[r2SCAN+rVV10, from the Fermi surface] hexagonal ScIr3B4 (#176): mean plasma energy ħω_p = 1.98 eV
[r2SCAN+D4, from the Fermi surface] CdI2-type TiTe2: mean plasma energy ħω_p = 2.59 eV
[r2SCAN, from the Fermi surface] inverse perovskite La3InN: mean plasma energy ħω_p = 3.09 eV
[r2SCAN, from the Fermi surface] orthorhombic YAuAl (#62): mean plasma energy ħω_p = 3.58 eV
[r2SCAN, from the Fermi surface] LuNi2Si2 (I4/mmm): mean plasma energy ħω_p = 5.17 eV
[PBEsol, from the Fermi surface] Ni7P4 (P-43m): mean plasma energy ħω_p = 4.80 eV
[r2SCAN+rVV10, from the Fermi surface] PdTeSe (P3m1): mean plasma energy ħω_p = 4.97 eV
[r2SCAN, from the Fermi surface] rhombohedral Lu2IrGeTe (#160): mean plasma energy ħω_p = 3.30 eV
[r2SCAN+rVV10, from the Fermi surface] KNa2NiSn3 (Cmcm): mean plasma energy ħω_p = 2.33 eV
[r2SCAN, from the Fermi surface] trigonal ScRh2B2 (#144): mean plasma energy ħω_p = 1.91 eV
[r2SCAN, from the Fermi surface] trigonal Na2LuZn3Ge3 (#156): mean plasma energy ħω_p = 3.33 eV
[r2SCAN, from the Fermi surface] tetragonal YNi2Si2 (#139): mean plasma energy ħω_p = 5.07 eV
[r2SCAN+rVV10, from the Fermi surface] orthorhombic BaMo2As2 (#38): mean plasma energy ħω_p = 1.40 eV
[r2SCAN, from the Fermi surface] trigonal AcPaPt2P2 (#164): mean plasma energy ħω_p = 1.83 eV
[r2SCAN, from the Fermi surface] orthorhombic Ca3Ni2Ge3 (#63): mean plasma energy ħω_p = 3.39 eV
[r2SCAN, from the Fermi surface] orthorhombic BaCoP2 (#63): mean plasma energy ħω_p = 0.59 eV
[r2SCAN+rVV10, from the Fermi surface] Li7F (R-3m): mean plasma energy ħω_p = 5.44 eV
[r2SCAN, from the Fermi surface] Y2Ni2Sn (Immm): mean plasma energy ħω_p = 3.59 eV
[r2SCAN, from the Fermi surface] rhombohedral Y9Ir7 (#148): mean plasma energy ħω_p = 2.91 eV
[r2SCAN, from the Fermi surface] tetragonal CaRu2P2 (#139): mean plasma energy ħω_p = 4.21 eV
[r2SCAN, from the Fermi surface] tetragonal NbFe2Ir5 (#139): mean plasma energy ħω_p = 3.20 eV
[r2SCAN+rVV10, from the Fermi surface] trigonal Sc2NbC2 (#156): mean plasma energy ħω_p = 2.72 eV
[r2SCAN+rVV10, from the Fermi surface] hexagonal Lu4PbC2Sb (#187): mean plasma energy ħω_p = 4.55 eV
[r2SCAN, from the Fermi surface] tetragonal YPd2Si2 (#139): mean plasma energy ħω_p = 5.59 eV